Calculated properties

formula, space group, system, method, remark, result
trigonal potassium hexafluoropalladate(IV), P-3m1, "Cu_Pd defect, 1 in 6", r2SCAN+rVV10, -, substitution energy 1.3 eV
hexagonal MgZrAl, P-62m, "Cd_Al defect (next to 2 Al, 3 Mg and 6 Zr), 1 in 9", LDA, -, density of states within about 0.4 eV of the Fermi level 0.614 states/eV per atom
LiAg4Cu, Amm2, -, PBEsol, -, energy of formation 0.0 eV per atom
orthorhombic Ba4PdZn3, Pmm2, -, HSE06, -, density of states within about 0.4 eV of the Fermi level 0.711 states/eV per atom
Ru5Pt4, I4/mmm, "(100) surface, 8.1 Å film", HSE06, -, density of states within about 0.2 eV of the Fermi level 0.772 states/eV per atom
YbMn2Ge2, I4/mmm, "(100) surface, 5.8 Å film", HISS, -, calculated band gap 0.0 eV
hexagonal TaCo6Al, P-6m2, "neutral H_i defect, 24-atom cell", r2SCAN, -, largest shift of a host atom 0.049 Å
delafossite PdCoO2, R-3m, "(11-20) surface, 7.0 Å film", LDA, -, net moment 0.2 μB per atom
A7 elemental antimony, -, "Zr_Sb defect, 1 in 54", rev-vdW-DF2, -, density of states within about 0.4 eV of the Fermi level 0.302 states/eV per atom
monoclinic Ag4TeSe3S2, Cm, -, HSE06, -, density of states within about 0.4 eV of the Fermi level 0.391 states/eV per atom
trigonal SbSeCl, P3m1, "two-dimensional crystal, 2 layers", HSE06+D3(BJ), -, calculated band gap 1.1 eV
Hg3S2Se, Cc, -, HSE06, -, calculated band gap 0.2 eV
Ti4MnAu3, P4/mmm, -, HSE06, -, density of states within about 0.4 eV of the Fermi level 0.435 states/eV per atom
MgScNO, P4/mmm, -, HLE16, -, calculated band gap 1.1 eV
hexagonal MgAg3, P63/mmc, -, PBEsol, -, calculated band gap 0.0 eV
rhombohedral Ir3Rh3Pt, R-3, "(0001) surface plane, 8.8 Å film", PBEsol, -, work function 5.5 eV
BiSb3SeTe5, -, two-dimensional crystal, revTPSS, doubtful, ionization potential 5.1 eV
WSTe, F-43m, "As substituting for S, 1 in 16", vdW-DF2, "doubtful: the cells may differ in a second way, such as a distortion that only some of them made, so their differences needn't come from the stated change", density of states within about 0.4 eV of the Fermi level 0.604 states/eV per atom
trigonal NiCuSn2, P-3m1, "Pb_Sn defect, 1 in 18", r2SCAN+SOC, doubtful: it includes the strain energy of another functional's geometry, substitution energy 0.5 eV
trigonal AgMnSe2, P-3m1, -, PBEsol, -, energy of formation -0.2 eV per atom
monoclinic Ga3Al2As4Sb, Cm, "neutral v_Ga defect (site 2 of 3), 30-atom cell, from the pure elements", HSE06, doubtful: it includes the strain energy of another functional's geometry, defect formation energy 4.3 eV
rhombohedral LiLa2FeO6, R-3, "In_Fe defect, 1 in 4", HSE06, not the ground state, calculated widest gap near the Fermi level 1.402 eV; calculated gap between filled and empty levels 0.707 eV; net spin moment of the cell 7 μB; largest spin moment on one atom 2.738 μB
tetragonal Ti3In, I4/mmm, "(100) surface plane, 8.0 Å film", vdW-DF3-opt2, -, calculated band gap 0.0 eV
tetragonal Sc3Rh2Al, P4/mmm, -, PBEsol, doubtful, density of states within about 0.2 eV of the Fermi level 0.450 states/eV per atom